Computed values

[DFT (LDA)] orthorhombic beryllium silicon nitride [Pna2_1, No. 33], Co_Si center, substitution level 1/8 (remark: doubtful: it includes the strain energy of another functional's geometry): substitution energy = 6.33 eV
[r2SCAN+SOC] tetragonal Ba1 In1 Pd1 Sn2 [I4mm, No. 107], (100)-oriented surface, d_slab = 7.3 Å: work function = 3.68 eV
[DFT-HSE06] orthorhombic dicalcium cuprate (Ca2CuO3) [Immm, No. 71], Li_Cu center, substitution level 1/5: density of states within about 0.4 eV of the Fermi level = 0.096 states/eV per atom
[r2SCAN+D3(BJ)] 2H-molybdenum(IV) selenide [P6_3/mmc, No. 194], Hf_Mo center, substitution level 1/8: lattice constant a = 3.348 Å, lattice constant c = 12.88 Å, mean distance from the doped site to its 6 nearest neighbours = 2.602 Å, change in volume per atom = 1.833 %